Simulation summary

the reaction Rh(Me-amd)(CO)2* → Rh(CO)2* + Me-amd* on Rh(111) precovered with 23.5 B per nm² (1.57 nm² cell, Me-amd: N,N'-dimethylacetamidinate) was studied in harmonic transition-state theory on r2SCAN+rVV10//rev-vdW-DF2 (remark: the same calculation in rev-vdW-DF2 missed its lab check on clean surfaces' barriers; the surface itself rearranges; an adsorbed state may be short-lived; the layer has a lower arrangement that the search missed; the search may have missed a lower arrangement of the layer; DFT didn't follow the whole path; the slab's lower magnetic state isn't used; may be too fast, as any rise to the separated fragments isn't counted), where its log₁₀ of the forward rate constant k_f (s⁻¹) at 200 °C equals 7.2, its log₁₀ of the forward rate constant k_f (s⁻¹) at 300 °C equals 8.4 and its log₁₀ of the forward rate constant k_f (s⁻¹) at 400 °C equals 9.2.